Q: What does transition-state theory on optB88-vdW//r2SCAN+rVV10 give for the reaction Ru(chd)(CO)3 → Ru(chd)(CO)2* + CO (Ru(chd)(CO)3 = tricarbonyl(1,3-cyclohexadiene)ruthenium) on SiOCH model surface of methylated a-SiO₂ (2.8 Si-CH₃/nm², 1.4 OH/nm²) (1.45 nm² supercell, gas pressure 10 Pa) (remark: r2SCAN+rVV10 missed its lab check on sticking probabilities; one patch of a glass that a learned potential made; the slab may have a lower form; with estimated vibrations)?
A: The lg(r_net / s⁻¹) per site, competing pathways excluded, T = 150 °C is -10.1, the lg(r_net / s⁻¹) per site, competing pathways excluded, T = 250 °C is -8.5, the lg(r_net / s⁻¹) per site, competing pathways excluded, T = 350 °C is -7.3 and the lg(r_net / s⁻¹) per site, competing pathways excluded, T = 450 °C is -6.5.

Task: estimate the rev-vdW-DF2//r2SCAN+rVV10 result for MoCl5 adsorbed on a full inhibitor layer of hexanethiol (bound by HexSH → C6H13S* + ½ H2; 5.6 per nm²) on bare TiN(100) (1.78 nm² cell) (remark: not checked against measurements; the adsorbed precursor is ionized, so this holds only at about one per cell).
Answer: non-dissociative adsorption energy (negative if bound) -0.68 eV

Q: What does PBEsol give for Sn-substituted Pca2₁ ZrO₂, 12.5% of cation sites (stress-free, one SQS (Zr₂₈Sn₄O₆₄), homogeneous switching, polar layers become spacers and spacers become polar) (remark: not checked against measurements; another path to the same state is lower)?
A: The ferroelectric switching barrier is 61.7 meV per formula unit.

Q: What does r2SCAN-D4//ωB97X-D3(BJ) give for the gas-phase reaction Hf(CH3)2Cp2 + cyclo[OSiH2OSiH2] → Hf(OSiH2OSiH2CH3)(CH3)Cp2 (second reactant: a molecular model of a siloxane ring of two Si; surface modeled: silica) (remark: not checked against measurements)?
A: The ΔH_rxn at 298 K is -219.4 kJ/mol.

Task: estimate the r2SCAN result for an O atom (bonded to 1 In and 3 Zn; 3.27 Å from the defect) at an O vacancy (charge 0; the missing O was bonded to 2 In and 2 Zn; nearest metals Zn at 1.6 Å, In at 2.0 Å, Zn at 2.2 Å, In at 2.6 Å and Zn at 2.7 Å) in amorphous InZnO_x (In/Zn = 1/3) (remark: such values missed their lab check; a learned potential made the glass; it may ionize in a larger cell; the sign means little, as η is near 1).
Answer: ¹⁷O quadrupole coupling constant (C_Q) 2.22 MHz and asymmetry parameter η of the electric field gradient tensor 0.98

Task: estimate the PBEsol ΔSCF on r2SCAN+rVV10 geometries result for an N atom (bonded to O, and to 3 Ir of the surface) of intact adsorbed NO on bare Ir(111) slab (surface coverage 0.98 nm⁻²).
Answer: N 1s core-level binding energy relative to EF (calibrated against one experimental peak) 400.76 eV

Task: estimate the rev-vdW-DF2 result for solid W(C5H15N2Si)(NtBu)2Br (C5H15N2Si has SMILES CN(C)[N-][Si](C)(C)C) (ordered representation of a disordered molecular crystal, in space group P21/c, primitive cell containing 4 formula units) (remark: this method missed its lab check on differences between like compounds; this functional's sublimation energies depend on the pseudopotentials).
Answer: vibrationless sublimation energy Δ_subE at 0 K 117.8 kJ/mol, sublimation enthalpy at 298 K, estimated as the static lattice energy magnitude minus 2RT 112.8 kJ/mol, energy required to separate the crystal into isolated molecules frozen at their crystal geometry 123.0 kJ/mol and negative of the intramolecular strain energy in the crystal -5.2 kJ/mol

Task: estimate the r2SCAN-D4//ωB97X-D3(BJ) result for the gas-phase dissociative ionization e⁻ + SnCl(OMe) → Sn(OMe)⁺ + Cl + 2 e⁻ (remark: not checked against measurements).
Answer: 0 K thermochemical threshold energy 10.69 eV

Q: What does HSE06-D3(BJ)//r2SCAN+rVV10 give for the reaction H* + H* → H2(g) (recombinative desorption) at neighbouring atoms of two dimers in one row (Ge-H and Ge-H) on strained Ge(001)-2x1:H (−3.0% in-plane, negative for compression) (2.41 nm² surface cell) (remark: not checked against measurements)?
A: The energy change of reaction, final state = separated products is 1.67 eV, the ΔE_rxn (adsorbed products, before desorption) is 1.68 eV and the desorption energy of the gas-phase product is -0.01 eV.

Task: estimate the HSE06 result for an O vacancy with added H near the interface of amorphous Al2O3 on bixbyite In2O3(001) (0.1 Å into the amorphous Al2O3 from interface 1) (remark: one site in one model; a nearby site is lower; a lower state of another sort isn't counted; a lower structure may be missing; the passivant doesn't stay bonded at the defect; not checked against measurements).
Answer: binding energy (positive if bound) relative to interstitial H 4.9 Å into the amorphous Al2O3 (Fermi level at the VBM of bixbyite In2O3) 0.08 eV, binding energy (positive if bound) relative to interstitial H 4.9 Å into the amorphous Al2O3 (Fermi level at mid-gap of bixbyite In2O3) 0.08 eV and binding energy (positive if bound) relative to interstitial H 4.9 Å into the amorphous Al2O3 (Fermi level at the CBM of bixbyite In2O3) 0.43 eV

Q: What does HISS give for vacant O site near the junction of HfO₂ with the (001) surface of Si (3.8 Å into the amorphous HfO2 from interface 1, the upper (001) face of Si against HfO2, at a site bonded to 4 Hf, Fermi level at the VBM of Si, against O2 molecules) (remark: one site in one model; not checked against measurements)?
A: The defect formation energy E_f for q = +1 is 4.32 eV and the defect formation energy E_f for q = 0 is 6.44 eV.

Task: estimate the HSE06 on r2SCAN geometries result for an O atom (bonded to 1 In and 2 Ga; to 1 In, 2 Ga and 1 Zn without the defect; 2.72 Å from the defect) at an O vacancy holding one H (charge -1; as H on metal; the missing O was bonded to 1 In, 1 Ga and 1 Zn; nearest metals Zn at 2.0 Å, In at 2.1 Å, Ga at 2.2 Å, Ga at 2.6 Å and Ga at 2.9 Å) in amorphous InGaZnO4 (remark: such values missed their lab check; a learned potential made the glass; it may ionize in a larger cell; metals trap two of the electrons, and in HSE06 such forms are almost never as stable as charge +1).
Answer: ¹⁷O quadrupole coupling constant (C_Q) 4.92 MHz